acid hydrolysis of the Si-O bond in SiF3-OB(OH)2 (a borosilicate glass cluster model) with H3O⁺ in aqueous solution, 3 further explicit waters, etchant at 1 mol/L, associative path by ωB97M-V/SMD//B3LYP-D4 (remark: this method missed its lab check; probably too high, as the hydronium must stay beside the bond) → electronic energy of the fourth transition state relative to the separated reactants (Si-O breaks) -19.2 kJ/mol, electronic energy of the product complex relative to the separated reactants -43.5 kJ/mol